{"compound": "pristine monoclinic HfO2(001)", "system": "F atom (bonded to Si, and to Hf of the surface; F-Si 1.71 Å, F-surface Hf 2.20 Å) of intact adsorbed SiF4, surface coverage 0.95 nm⁻²", "method": "PBEsol ΔSCF on r2SCAN+rVV10 geometries", "remark": "its lab check passed, but had no case like this; the surface is metastable, as it has a lower form; at best metastable, as a reacted form is lower; a bond of the surface opens", "F 1s BE (vs. E_vac of the adsorbate-free surface, one-point calibration to experiment) [eV]": 693.02}